First-principles data

Formula & Space group & Functional & V/N [Å³ per atom] \\
\hline
ZnPb4Se2Te3 & I-4m2 & GGA-PBEsol & 39.0 \\